compound & symmetry & case & theory & result \\
\hline
tetragonal Ta$_{4}$BC & P4/mbm & - & r²SCAN & bulk modulus 268 GPa \\
triclinic Be$_{2}$Si$_{2}$P$_{3}$As & P1 & ordering with P1 symmetry, 58% of pairs unlike & GGA-PBEsol & mean electron mass 0.29 m_e \\
monoclinic MgAg$_{2}$SiTeSe$_{3}$ & Cm & ordering with Cm symmetry, 67% of pairs unlike & GGA-PBEsol & theoretical band gap 0.57 eV \\
orthorhombic MnAu$_{2}$In & Pmmm & - & PBEsol+DMFT & largest lasting moment of a d shell in the paramagnet 3.724 μB; largest instantaneous moment of a d shell 3.819 μB \\